Simulation summary

a-InGaZnO<sub>4</sub> model prepared by cooling at 270 K/ps, O atom (neighbours Ga at 1.87 Å (which has 3 O), Zn at 2.04 Å (4 O), In at 2.18 Å (5 O), In at 2.29 Å (6 O); 3.25 Å from the defect) at an O vacancy (charge 0; the missing O was bonded to 1 In and 2 Ga; nearest metals Ga at 1.7 Å, In at 2.0 Å, Ga at 2.1 Å, Ga at 3.0 Å and Zn at 3.3 Å) / r2SCAN (remark: such values missed their lab check; a learned potential made the glass; the sign means little, as η is near 1) / quadrupole coupling C_Q of ¹⁷O: -2.65 MHz / field-gradient asymmetry η: 0.94
α-cristobalite SiO2(101) with 4.9 single silanols per nm², reaction O-H* + Si(nPr)(OMe)3 → O-Si(nPr)(OMe)2* + MeOH (first ligand exchange), 1.63 nm² cell / RPBE//r2SCAN+rVV10 (remark: r2SCAN+rVV10 missed its lab check on barriers; a higher saddle may lie on the way) / activation barrier (from the adsorbed state): 1.85 eV / transition-state energy (relative to the separated reactants): 1.77 eV / reverse barrier (from the adsorbed products): 1.84 eV